Computed values

## Ga₂O₃ in the amorphous phase, O atom (bonded to 3 Ga; 2.95 Å from the defect) at interstitial H (charge +1; as a hydroxyl; nearest metals Ga at 2.4 Å, Ga at 2.4 Å, Ga at 2.6 Å, Ga at 2.7 Å and Ga at 3.4 Å)
LAK on r2SCAN geometries results
remark: such values missed their lab check; a learned potential made the glass
¹⁷O quadrupolar coupling constant C_Q: 5.83 MHz

## bond scission in COOH* to give CO* and OH* on the ZrSi₂(021) facet
non-spin-polarized r2SCAN+rVV10//rev-vdW-DF2 in VASP results
remark: the same calculation in rev-vdW-DF2 missed its lab check; these minima needn't be the lowest
forward barrier height from the neighboring reactant-side minimum to the saddle point: 0.550 eV
E_TS − E(local minimum just after the TS): 0.032 eV

## Mo at the Σ3 (112)[1-10] symmetric tilt grain boundary in fcc Ir, substituting for Ir, 1.38 solute atoms per nm²
r2SCAN + Landauer transport results
remark: this method missed its lab check on pure metals' clean boundaries; the solute hardly binds there; the solute's site lies off the boundary plane; may not be converged
solute contribution to the specific grain boundary resistance: 0.052 fΩ m²
RA: 0.626 fΩ m²
average electron reflection coefficient: 55.5 %
Landauer conductance per unit area: 0.8863 ×10¹⁵ S/m²

## reaction H2* → 2 H* on Al-terminated θ-CuAl2(001) precovered with 21.9 H per nm², 1.46 nm² cell
rev-vdW-DF2 results
remark: not checked against measurements; a stray imaginary mode, so a lower structure may lie near; the surface itself rearranges
Δ_rE for separately adsorbed species: 0.62 eV

## SiH₃(ad) on a Mo(321) slab preloaded with 1.8 acac ligands per nm², 1.67 nm² cell, acac: acetylacetonate
optB88-vdW//rev-vdW-DF2 results
remark: the same calculation in rev-vdW-DF2 missed its lab check on clean surfaces; the layer has a lower arrangement that the search missed; the clean surface's cell may differ in width
ΔE_ads relative to the clean surface (positive = weaker adsorption): -0.15 eV

## gallium zinc oxide (amorphous, 1 Ga per 1 Zn), O atom (bonded to 2 Ga and 1 Zn; to 2 Ga and 2 Zn without the defect; 1.77 Å from the defect) at interstitial H (charge +1; as a hydroxyl; nearest metals Ga at 2.3 Å, Ga at 2.3 Å, Zn at 2.4 Å, Ga at 2.7 Å and Zn at 3.0 Å)
HSE06 on r2SCAN geometries results
remark: such values missed their lab check; a learned potential made the glass; includes a lasting rearrangement of the glass
¹⁷O quadrupolar coupling constant C_Q: 4.69 MHz

## NbP (niobium phosphide) (I4₁md), NbAs-type structure, in tension along [001], other stresses relaxed
r2SCAN results
true tensile stress at 1% strain: 2.16 GPa
true tensile stress at 2.5% strain: 5.21 GPa
true tensile stress at 5% strain: 9.94 GPa
true tensile stress at 7.5% strain: 14.1 GPa
true tensile stress at 10% strain: 17.9 GPa
true tensile stress at 12.5% strain: 21.5 GPa

## dissociation of adsorbed Al(C₂H₅)₃ into adsorbed Al(C₂H₅)₂ and C₂H₅ on the Al-terminated Al₃Ta(110) surface precovered with 17.2 aluminum atoms per nm², 1.4 nm² cell
rev-vdW-DF2 results
remark: the surface itself rearranges
length of the breaking Al-C bond in the transition state: 3.12 Å
TS imaginary mode frequency with a frozen slab (absolute value): 35 cm-1
ΔZPE‡ (forward): 0.00 eV